[DFT (LDA)] Ca2O3Sr in P-3m1, (10-10)-oriented surface, 9.0 Å thick film: surface energy γ = 2.28 J m⁻²
[BLYP] InS4Sc8 in I4/m, (101)-oriented surface, 6.9 Å thick film (remark: doubtful: it includes the strain energy of another functional's geometry): surface energy γ = 0.97 J m⁻²
[BEEF-vdW] Cu2GeSnY2 in P3m1, (11-20)-oriented surface, 8.7 Å thick film (remark: doubtful: it includes the strain energy of another functional's geometry): surface energy γ = 1.30 J m⁻²
[PET-MAD-S 1.6 (machine-learned potential)] AsC2SnTa4 in P-6m2, (11-20)-oriented surface, 8.1 Å thick film: surface energy γ = 2.30 J m⁻²